DFT results

At the r2SCAN+rVV10 level, a polar orthorhombic Hf0.5Zr0.5O2(111) thin film (space group Pca2_1) with rhodium (111) top and bottom electrodes shorted together (6 cation planes thick, ordered alloy, fcc Rh strained to fit the film, abrupt single-domain model, polarization counted from cubic fluorite, with 1/2 O added and 1/2 H added for each outermost cation at its top interface, polarized toward the top interface, at the interface that the polarization points toward) (remark: not checked against measurements) shows a H(film)–Rh(electrode) contacts per unit interface area of 6.6 per nm², a d_min(H_film–Rh_electrode) of 1.79 angstrom, a ⟨d⟩ of H(film)–Rh(electrode) contacts of 1.81 angstrom, an O(film)–Rh(electrode) contacts per unit interface area of 13.3 per nm², a d_min(O_film–Rh_electrode) of 2.00 angstrom and a ⟨d⟩ of O(film)–Rh(electrode) contacts of 2.11 angstrom.